Task: estimate the r2SCAN result for orthorhombic Cu2PdTi2 (Immm, #71) (spin polarisation off).
Answer: crystal density 7.80 g/cm³, cohesive energy 4.49 eV atom⁻¹ and DOS(EF) 0.74 per eV per atom

Task: estimate the r2SCAN result for cubic InRh7 (Fm-3m, #225).
Answer: crystal density 12.08 g/cm³, E_compound − E_competing phases 30 meV per atom, cohesive energy 5.16 eV atom⁻¹ and DOS(EF) 0.92 per eV per atom

Q: What does r2SCAN give for Nowotny–Juza lithium zinc phosphide?
A: The formation energy is -0.66 eV atom⁻¹.

Q: What does r2SCAN give for the (10-14) surface of RbYO2 (R-3m)?
A: The surface formation energy is 0.59 J m⁻².

Q: What does PBEsol give for the (001) surface of TiW2Re (Immm)?
A: The surface formation energy is 3.30 J m⁻².

Q: What does a learned potential, on slabs that it relaxed and DFT didn't give for Zn2Sn2As3N (C2) (face: (1 1 0))?
A: The Wulff-averaged surface energy from slabs optimized by a machine learning interatomic potential without DFT relaxation is 0.86 J m⁻², the surface area share of the dominant form in the equilibrium morphology (slabs relaxed by ML potential, not DFT) is 22 %, the flatness of the Wulff construction from slabs optimized with a machine-learned interatomic potential and not with DFT is 1.081, the Wulff shape elongation (MLIP-relaxed slabs, no DFT relaxation) is 1.01, the sphericity Ψ of the Wulff construction from slabs optimized with a machine-learned interatomic potential and not with DFT is 0.96 and the Wulff area fraction of {110} from slabs relaxed with a machine-learned potential and not with DFT is 15 %.

Task: estimate the r²SCAN+rVV10, against HSE06's band edges result for a substitutional nitrogen impurity at the oxygen site in tetragonal KNaO (P4/nmm, #129).
Answer: deepest defect level measured from the nearest band edge 1.10 eV, donor CTL below the CB minimum 2.96 eV and depth of the impurity acceptor level above the top of the valence band 2.85 eV

Task: estimate the derived from HSE06, and from the study of a defect (r²SCAN, against HSE06's band edges) result for interstitial H in SiP2O7 (P63/m).
Answer: ΔEf(H⁺) for EF at the donor level of hydrogen 2.76 eV

Q: What does HSE06 give for beta-indium(III) sulfide?
A: The calculated fundamental gap including spin–orbit effects is 1.87 eV.
In experiments on it, the band gap is 2.0 eV (β, direct).

Q: What does DD-RSH-CAM with spin-orbit coupling give for double perovskite lanthanum magnesium titanate?
A: The calculated VBM–CBM gap is 6.21 eV.

Task: estimate the HSE06 result for orthorhombic Ba2BeP2 (Ibam, #72).
Answer: calculated VBM–CBM gap 1.15 eV

Task: estimate the r²SCAN+rVV10 result for orthorhombic Ba4GeS8Si (Pmc2_1, #26).
Answer: formation energy -1.82 eV atom⁻¹